DFT results

We ran CCSD(T)//ωB97X-D3(BJ) on the gas-phase DEA reaction WF₂Cl + e⁻ → WFCl⁻ + F (remark: not checked against measurements; a ground state's spin is unsure) and found that its thermochemical reaction threshold ΔE(0 K) is 3.81 eV.
We ran ωB97M-V//ωB97X-D3(BJ) on the gas-phase ion-pair formation e⁻ + SnH3(tBu) → SnH2(tBu)⁺ + H⁻ + e⁻ (remark: not checked against measurements) and found that its thermochemical reaction threshold ΔE(0 K) is 9.27 eV.
When the gas-phase dissociative electron attachment e⁻ + ZnCl(OMe) → ZnCl + OCH3⁻ is calculated with PBE0-D3(BJ)//ωB97X-D3(BJ) (remark: not checked against measurements), the thermochemical reaction threshold ΔE(0 K) is 1.88 eV.
We ran ωB97M-V//ωB97X-D3(BJ) on the gas-phase dissociative ionization e⁻ + TaCl5(NCMe) → TaCl4(NCMe) + Cl⁺ + 2 e⁻ (NCMe: acetonitrile) (remark: not checked against measurements) and found that its thermochemical reaction threshold ΔE(0 K) is 16.47 eV.
We ran PBE0-D3(BJ)//ωB97X-D3(BJ) on the gas-phase ion-pair formation e⁻ + NiHCl → NiCl⁺ + H⁻ + e⁻ (remark: not checked against measurements) and found that its thermochemical reaction threshold ΔE(0 K) is 10.87 eV.
When the gas-phase dissociative ionization e⁻ + ReF5 → ReF4 + F⁺ + 2 e⁻ is calculated with CCSD(T)//ωB97X-D3(BJ) (remark: not checked against measurements), the thermochemical reaction threshold ΔE(0 K) is 21.30 eV.
When the process CoF₂Cl(g) + e⁻ → CoFCl(g) + F⁺(g) + 2e⁻ is calculated with B2GP-PLYP-D3(BJ)//ωB97X-D3(BJ) (remark: not checked against measurements), the thermochemical reaction threshold ΔE(0 K) is 20.13 eV.
We ran B2GP-PLYP-D3(BJ)//ωB97X-D3(BJ) on dissociative electron attachment to gas-phase IrCl(CO) producing IrCl⁻ and CO (remark: not checked against measurements; a ground state's spin is unsure) and found that its thermochemical reaction threshold ΔE(0 K) is 0.86 eV.
We ran ωB97M-V//ωB97X-D3(BJ) on H⁻ production by DEA to gas-phase RuH(PF₃)₃ with Ru(PF₃)₃ as the neutral fragment (remark: not checked against measurements; a ground state's spin is unsure) and found that its thermochemical reaction threshold ΔE(0 K) is 2.09 eV.
When the process RuCl₃(g) + e⁻ → RuCl₂(g) + Cl⁺(g) + 2e⁻ is calculated with r²SCAN-D4//ωB97X-D3(BJ) (remark: not checked against measurements), the thermochemical reaction threshold ΔE(0 K) is 15.82 eV.
When I⁻ production by DEA to gas-phase LaI₂ with LaI as the neutral fragment is calculated with ωB97M-V//ωB97X-D3(BJ) (remark: not checked against measurements; a ground state's spin is unsure; spin-contaminated), the thermochemical reaction threshold ΔE(0 K) is 0.75 eV.
We ran B2GP-PLYP-D3(BJ)//ωB97X-D3(BJ) on the process SiOClBr(g) + e⁻ → SiOBr(g) + Cl⁺(g) + 2e⁻ (remark: not checked against measurements) and found that its thermochemical reaction threshold ΔE(0 K) is 17.07 eV.
When the gas-phase dissociative electron attachment e⁻ + Mo(NtBu)(NH2) → Mo(NtBu) + NH2⁻ is calculated with r²SCAN-D4//ωB97X-D3(BJ) (remark: not checked against measurements; a ground state's spin is unsure), the thermochemical reaction threshold ΔE(0 K) is 3.76 eV.
We ran B2GP-PLYP-D3(BJ)//ωB97X-D3(BJ) on the gas-phase dissociative ionization e⁻ + SiMe3(NH2) → SiMe2(NH2) + CH3⁺ + 2 e⁻ (remark: not checked against measurements) and found that its thermochemical reaction threshold ΔE(0 K) is 13.57 eV.
We ran PBE0-D3(BJ)//ωB97X-D3(BJ) on the gas-phase dissociative electron attachment e⁻ + CHF2OCH3 → CH3OCF2⁻ (rearranged) + H (parent molecule: difluoromethyl methyl ether) (remark: not checked against measurements) and found that its thermochemical reaction threshold ΔE(0 K) is 0.47 eV.
We ran ωB97M-V//ωB97X-D3(BJ) on the gas-phase dissociative ionization e⁻ + nPrCHO → nPr + HCO⁺ + 2 e⁻ (parent molecule: butanal) and found that its thermochemical reaction threshold ΔE(0 K) is 11.73 eV.
When the process PbOF₂(g) + e⁻ → PbOF(g) + F⁺(g) + 2e⁻ is calculated with PBE0-D3(BJ)//ωB97X-D3(BJ) (remark: not checked against measurements), the thermochemical reaction threshold ΔE(0 K) is 19.52 eV.
We ran CCSD(T)//ωB97X-D3(BJ) on the gas-phase dissociative ionization e⁻ + Mg(vinyl)Cl → MgCl⁺ + C2H3 + 2 e⁻ (remark: not checked against measurements) and found that its thermochemical reaction threshold ΔE(0 K) is 10.78 eV.
When the gas-phase dissociative electron attachment e⁻ + SiH3(hmds) → SiH2(hmds) + H⁻ (hmds: bis(trimethylsilyl)amido) is calculated with r²SCAN-D4//ωB97X-D3(BJ) (remark: not checked against measurements), the thermochemical reaction threshold ΔE(0 K) is 2.98 eV.
When the gas-phase DEA reaction SnFI₂ + e⁻ → SnI₂⁻ + F is calculated with PBE0-D3(BJ)//ωB97X-D3(BJ) (remark: not checked against measurements), the thermochemical reaction threshold ΔE(0 K) is 1.19 eV.
We ran CCSD(T)//ωB97X-D3(BJ) on the gas-phase ion-pair formation e⁻ + Si(iPr)Cl3 → Si(iPr)Cl2⁺ + Cl⁻ + e⁻ (remark: not checked against measurements) and found that its thermochemical reaction threshold ΔE(0 K) is 8.38 eV.
We ran CCSD(T)//ωB97X-D3(BJ) on the gas-phase DEA reaction C₂HF₅ + e⁻ → CHF₂CF₂⁻ + F (parent molecule: pentafluoroethane) (remark: not checked against measurements) and found that its thermochemical reaction threshold ΔE(0 K) is 3.76 eV.
We ran PBE0-D3(BJ)//ωB97X-D3(BJ) on the gas-phase dissociative ionization e⁻ + SiBr(OMe) → Si(OMe) + Br⁺ + 2 e⁻ (remark: not checked against measurements) and found that its thermochemical reaction threshold ΔE(0 K) is 15.69 eV.
When electron ionization of gaseous In(SiCl₃)Cl₂ with neutral loss of InCl₂ to leave SiCl₃⁺ and 2 free electrons is calculated with ωB97M-V//ωB97X-D3(BJ) (remark: not checked against measurements), the thermochemical reaction threshold ΔE(0 K) is 10.33 eV.